SevenNet-0 (machine-learned potential) gives LuPd4In [F-43m] a mean atomic volume of 18.1 Å³ per atom.
HSE12 predicts that MgV2Te4 [C2/m] has a mean atomic volume of 25.7 Å³ per atom.
optB88-vdW gives Sc3RuLi2 [P4/mmm] a density of states N(E) averaged over approximately EF ± 0.4 eV of 0.957 states/eV per atom and a maximum spin magnetic moment on a single atom of 0.000 μ_B.
HSE06 gives ScMoSnN [P-3m1] an E_form of -0.67 eV atom⁻¹.
BEEF-vdW gives YRuSi [P4/nmm] an E_form of -0.81 eV atom⁻¹.
PET-MAD-S 1.6 (machine-learned potential) gives NbMo2 [P4/nmm] an E_form of -0.04 eV atom⁻¹.
PET-OMat-S (machine-learned potential) gives TiCuZnGa [Pmmm] a lowest ω_opt(Γ) (< 0 if imaginary) of 116.8 cm-1.
PBEsol predicts that BaAlGa2Si [I4mm] has an E_form of -0.37 eV atom⁻¹.
r2SCAN predicts that Y2ScInN4 [Cmmm] (at 4 GPa) (remark: doubtful) has an εs of 71.4.
LDA predicts that Pt2AuAg3 [P4/mmm] (at 3 GPa) has a density of states N(E) averaged over approximately EF ± 0.2 eV of 0.455 states/eV per atom.
r2SCAN gives In7P2As3Sb2 [R3m] an E_form of -0.30 eV atom⁻¹.
r2SCANh gives BaCaAg2Te2F2 [P4mm] a computed direct band gap of 2.362 eV.